* hydroxylated hexagonal La2O3(0001) surface at a coverage of 10.0 OH nm⁻², Br atom (bonded to 2 La of the surface; accepting 2 H bonds from O) of reacted HBr (split into Br (on La) and H (on O)), surface coverage 0.83 nm⁻²: HSE06 ΔSCF on r2SCAN+rVV10 geometries (remark: not checked against measurements; one of several forms of this termination; the surface is metastable, as it has a lower form; other products may be lower; a little less sure, as it converged slowly) ΔBE(Br 3d5/2) vs. Br bonded to H in HBr(g) -5.23 eV